DFT results

| compound | case | theory | remark | low-frequency dielectric constant for E ⊥ c, clamped cell | static relative permittivity ε<sub>r</sub> along c at constant strain |
|---|---|---|---|---|---|
| wurtzite AlN with 33.3% Sc on the cation sublattice | (0001) film at -3% biaxial strain, one quasi-random Al32Sc16N48 cell | PBEsol | not checked against measurements | 9.76 | 11.88 |
| Ga-La co-doped wurtzite AlN with 4.17% Ga and 4.17% La on the cation sites | stress-free, one quasi-random Al44Ga2La2N48 cell | LDA | - | 9.02 | 10.66 |